SevenNet-0 (machine-learned potential) predicts that orthorhombic Li4AlTaO6 (space group Amm2, orthorhombic) has a formation energy from the elements of -2.52 eV atom⁻¹.

PBE gives NiH (space group Fm-3m) a formation energy from the elements of -0.04 eV atom⁻¹. When it is measured, the formation enthalpy is -4.4 kJ/mol.

PBE predicts that monoclinic NaLaGa8 (space group C2/m, monoclinic) has a formation energy from the elements of -0.32 eV atom⁻¹.

AM05 predicts that monoclinic TiGeN2O (space group Cc, monoclinic) (remark: doubtful: it includes the strain energy of another functional's geometry) has a formation energy from the elements of -1.30 eV atom⁻¹.

LDA predicts that monoclinic TaSnS2Se2 (space group Pm, monoclinic) (remark: doubtful: it includes the strain energy of another functional's geometry) has a formation energy from the elements of -0.67 eV atom⁻¹.

PBE gives 2H-cadmium iodide (remark: doubtful: it includes the strain energy of another functional's geometry) a formation energy from the elements of -0.69 eV atom⁻¹. In the lab, it shows a formation enthalpy of -48 kcal/mol (CdI2 type, 298 K).

r2SCAN+rVV10 predicts that a freestanding sheet of monoclinic ZrSnS4 (space group P2/m, monoclinic) (1 monolayer) (remark: doubtful: it includes the strain energy of another functional's geometry) has a formation energy from the elements of -1.09 eV atom⁻¹.

PBEsol gives monoclinic AlB3N3P (space group Cm, monoclinic) a formation energy from the elements of -0.71 eV atom⁻¹.

PET-OMat-S (machine-learned potential) gives monoclinic ordered ZnS0.6Se0.4 (space group Cm, monoclinic) a formation energy from the elements of -0.77 eV atom⁻¹.

PBE predicts that Sc2Hf5ZrN2 (space group Amm2) has a formation energy from the elements of -0.79 eV atom⁻¹.

PBEsol+D3(BJ) predicts that monoclinic RbAuCl3 (space group C2/m, monoclinic) (remark: doubtful: it includes the strain energy of another functional's geometry) has a formation energy from the elements of -1.09 eV atom⁻¹.

MACE-MPA-0 (machine-learned potential) predicts that trigonal SrZn2Sb2 (space group P-3m1, trigonal) has a formation energy from the elements of -0.49 eV atom⁻¹.